PBE gives a neutral H interstitial in K2TaNbO6 (P4/mmm) (30-atom cell, from the pure elements) an energy of formation of 0.67 eV.
PBE gives a neutral niobium monovacancy in ordered Ta₀.₇₅Nb₀.₂₅C (P4/mmm) (32-atom host supercell, chemical potentials taken from the elemental phases) an energy of formation of 4.27 eV.
MACE-MPA-0 (machine-learned potential) gives a neutral zirconium monovacancy in ordered Zr₀.₅Ti₀.₅N (R3̄m) (28-atom host supercell, chemical potentials taken from the elemental phases) an energy of formation of 2.58 eV.
PET-OMat-S+D3(BJ) (machine-learned potential) predicts that a neutral sulfur monovacancy in Al₂CS (R3m) (biaxial ε∥ = -2%, (0001) plane in the ordered lattice's basis, cell size 28 atoms, μi at pure-element values) has an energy of formation of 3.48 eV.
LDA predicts that a neutral C interstitial in Ni2Al5 (P63/mmc) (28-atom cell, Al-rich) (remark: doubtful: it includes the strain energy of another functional's geometry) has an energy of formation of 1.69 eV.
PBE gives a neutral silicon monovacancy in BaSi₂ (P6/mmm) (in the barium-rich limit, using a cell of 36 atoms) (remark: doubtful: it includes the strain energy of another functional's geometry) an energy of formation of -0.46 eV.
LDA gives a neutral silicon monovacancy (4-fold site) in Zn₂CaSi₂ (Imm2) (25-atom host supercell, chemical potentials taken from the elemental phases) an energy of formation of 0.75 eV.
rev-vdW-DF2 predicts that a neutral hydrogen monovacancy in Mg₂H₂O₃ (P3̄m1) (28-atom host supercell, chemical potentials taken from the elemental phases) has an energy of formation of 2.71 eV.
PBE gives a neutral aluminum antisite on the molybdenum site in AlMoTiC (P6̄m2) (32-atom host supercell, chemical potentials taken from the elemental phases) (remark: doubtful: it includes the strain energy of another functional's geometry) an energy of formation of 1.13 eV.
PBE+D3(BJ) predicts that a neutral gallium monovacancy in GaIn₃Te₂Se₂ (P3m1) (32-atom host supercell, chemical potentials taken from the elemental phases) has an energy of formation of 1.99 eV.
PET-MAD-S 1.6 (machine-learned potential) predicts that a neutral lithium monovacancy in RhLi (P6̄m2) (in the lithium-rich limit, using a cell of 36 atoms) has an energy of formation of 1.53 eV.
PBEsol gives a neutral tin self-interstitial in cubic SnBaO₃ (35-atom host supercell, chemical potentials taken from the elemental phases) (remark: doubtful) an energy of formation of 8.28 eV.
r²SCAN+D3(BJ)+SOC gives a neutral hafnium monovacancy in HfSSe (P3m1) ((0001) biaxial strain ε = +1.5%, 27-atom cell, relative to the pure elements) (remark: doubtful: it includes the strain energy of another functional's geometry) an energy of formation of 7.96 eV.
r2SCAN gives a neutral Te vacancy in rock-salt PbTe (Fm-3m) (32-atom cell, Te-rich) an energy of formation of 2.27 eV.
LDA gives neutral interstitial hydrogen in ZrN (I4/mmm) (32-atom supercell at -3% equibiaxial strain parallel to (001), Zr-rich growth conditions) (remark: doubtful: it includes the strain energy of another functional's geometry) an energy of formation of 1.21 eV.
r2SCAN gives a neutral nitrogen monovacancy (site 2 of 4) in GaAl₂Sc₃N₆ (R3) (24-atom host supercell, chemical potentials taken from the elemental phases) an energy of formation of 4.61 eV.